Calculated properties

compound; system; functional; remark; result
(0001)-oriented α-Al₂O₃ with its surface hydroxylated to 15.3 bridging OH per nm²; "C atom (in a molecule with no bond to the surface; bonded to 3 H and C; one of 4 alike) of intact adsorbed SiH2(NEt2)2, surface coverage 0.73 nm⁻²"; r2SCAN ΔSCF on r2SCAN+rVV10 geometries; its lab check passed, but had no case like this; C 1s BE (vs. E_vac of the adsorbate-free surface, one-point calibration to experiment) 289.24 eV
F/Si(100)-(2×1) (1 ML, one F per dimer atom); "C atom (in C6H15O3Si; bonded to 2 H, O and C; one of 3 alike) of reacted Si(OEt)4 (split into C6H15FO3Si (with F from the slab, with no bond to the surface) and C2H5O (on Si)), surface coverage 0.85 nm⁻²"; HSE06 ΔSCF on r2SCAN+rVV10 geometries; "its lab check passed, but had no case like this; other products may be lower"; C 1s BE (vs. E_vac of the adsorbate-free surface, one-point calibration to experiment) 292.10 eV
pristine Cu(111); "C atom (bonded to H, 2 C and Ir; one of 5 alike) of intact adsorbed (1,3-cyclohexadiene)(methylcyclopentadienyl)iridium, surface coverage 0.67 nm⁻²"; r2SCAN ΔSCF on r2SCAN+rVV10 geometries; "its lab check passed, but had no case like this; partly dissociated, with a bond stretched by over 18%"; C 1s binding energy (referenced to the Fermi level, calibrated to one measured line) 284.11 eV
distorted form of the adsorbate-free c-TaN(100) surface; "C atom (bonded to 2 H, O and C; one of 4 alike) of intact adsorbed Si(OEt)4, surface coverage 0.65 nm⁻²"; r2SCAN ΔSCF on r2SCAN+rVV10 geometries; "its lab check passed, but had no case like this; the thin slab distorts; the surface is metastable, as it has a lower form; the slab is probably too thin, so it may be 0.4 eV off; the hole is probably overscreened in this small cell"; C 1s binding energy (referenced to the Fermi level, calibrated to one measured line) 287.48 eV